DFT results

| Compound | Space group | System | Theory | Remark | Surface formation energy [J m-2] |
|---|---|---|---|---|---|
| La$_{5}$Au$_{2}$ | C2/c, No. 15 | (3 1 2) face | r2SCAN | perhaps lowered by a distortion | 0.84 |
| TiNbC$_{2}$ | R-3m, No. 166 | (10-14) face | r2SCAN | - | 1.61 |
| Nb$_{3}$N | Pnma, No. 62 | (1 2 1) face | r2SCAN | - | 2.64 |
| V$_{3}$B$_{2}$ | P4/mbm, No. 127 | (1 1 1) face | r2SCAN | - | 3.81 |
| NdNi6Ge4 | P-6m2 | (30-31) surface, no spin | LDA | - | 1.75 |
| HgZn3Se4 | P-43m | (100) surface | r2SCAN | - | 0.50 |
| AuGe32Si31 | P-43m | (310) surface | r2SCAN | - | 1.38 |
| Mg$_{2}$In | P-62m, No. 189 | (11-20) face | r2SCAN | - | 0.73 |
| Zn16PbSi16Sb31 | C2 | (40-1) surface | r2SCAN | - | 0.68 |
| Ca2Pd3 | Cmce | (001) surface | r2SCAN | - | 1.01 |
| Sr$_{2}$SnSe$_{3}$F$_{2}$ | Pnma, No. 62 | (1 3 1) face | r2SCAN | - | 0.45 |
| Y2Ir3Si5 | Ibam | (101) surface | LDA | - | 1.72 |